DFT results

RPBE on r2SCAN geometries gives Be on Zr's site in amorphous ZrB2 (mean over sites) (remark: not checked against measurements; a learned potential made the glass; some hops differ from the host atom's; sites were chosen for an easy hop of the host's atom) a binding energy to a neighboring Zr vacancy (positive = attractive) of 0.17 eV and an activation energy offset from zirconium self-diffusion by vacancy hopping (migration energy difference minus vacancy binding energy) of -1.23 eV.
transition-state theory on HSE06-D3(BJ)//r2SCAN+rVV10 predicts that the reaction OH* + phenol → OPh* + H2O (surface group's replacement) on α-cristobalite SiO2(101) at a hydroxyl coverage of 4.9 nm⁻² (one OH per silanol Si) (simulation cell of area 1.63 nm²) (remark: not checked against measurements) has a log_10 k(400 °C) for barrier crossing by the adsorbed reactant (k in s⁻¹) of 0.9.
rev-vdW-DF2//r2SCAN+rVV10 gives the reaction Cu* + 2 Cl* + NH3(g) → Cu vacancy + CuCl(NH2)(g) + HCl(g) at a top Cu atom (originally bonded to 4 Cl) on CuCl2(001) (cell area 1.67 nm²) (remark: r2SCAN+rVV10 missed its lab check on which materials etch; a lower magnetic state may exist; its electronic state is in doubt) an overall energy of reaction per atom etched of 3.22 eV.
DD-PBE0 on HSE06 geometries gives N on O's site next to P on Si's site in HfSiO4 (I41/amd) (charge -1, spin 1/2, about C1 symmetry, nucleus: O with 1 Si at 1.61 Å and 2 Hf at 2.18 to 2.19 Å, 2.19 Å from the atom with the most spin, the higher in isotropic coupling's size of 2 such) (remark: this charge is never the stable one; the sign means little, as η is near 1) a ¹⁷O quadrupole coupling constant of -2.76 MHz.
r²SCAN predicts that an In atom (neighbours O at 2.07, 2.13, 2.18, 2.21, 2.26 and 2.31 Å; nearest metal In at 2.96 Å; 2.97 Å from the defect) at interstitial H (charge +1; as a hydroxyl; nearest metals In at 2.6 Å, In at 2.7 Å, In at 2.7 Å, Ga at 2.8 Å and In at 3.0 Å) in amorphous mixed oxide of indium, gallium and zinc in the atomic proportions 3:2:1 (remark: not checked against measurements; a learned potential made the glass; without the cell's charged background, about 0.2 eV higher per unit of positive charge; with the core hole its sign may differ) has an initial-state In 1s core-level binding energy shift relative to the In average in the defect-free film of -0.01 eV and an initial-state ΔBE(In 1s) vs. the same atom without the defect of 0.34 eV.
r²SCAN gives Ge on Si's site with added H near the interface of nitrided SiO2 on the polar faces of 4H-SiC (3.2 Å inside 4H-SiC at interface 1 with nitrided SiO2 (Si face, (0001))) (remark: one site in one model; shallow levels aren't counted) a stable charge state at the VBM of 4H-SiC of 1 e and a stable charge state at the CBM of 4H-SiC of -1 e.
HSE predicts that interstitial-type In defect near the boundary of non-crystalline Al2O3 on non-crystalline InGa3Zn2O8 (2.8 Å into the amorphous InGa3Zn2O8 from interface 1, bonded to 6 O at charge +3, bonded to 1 Ga + 3 O at charge +1) (remark: one site in one model; the glass itself may hold the carrier; includes a wider rearrangement of the stack; not converged with the cell's size; this method missed its lab check) has an ε(+3/+1) − E_VBM, a-InGa3Zn2O8 of 2.76 eV, an energy from the +3/+1 transition level up to the amorphous InGa3Zn2O8 CBM of 0.10 eV, an ε(+3/+1) − E_VBM, a-Al2O3 of 2.51 eV and an energy from the +3/+1 transition level up to the amorphous Al2O3 CBM of 2.92 eV.
r²SCAN predicts that interstitial Au in PbZrO3 (Pbam) has a d_NN(Au–O) at q = +3 of 2.01 Å, a d_NN(Au–O) at q = +1 of 2.06 Å and a d_NN(Au–O) at q = -1 of 2.61 Å.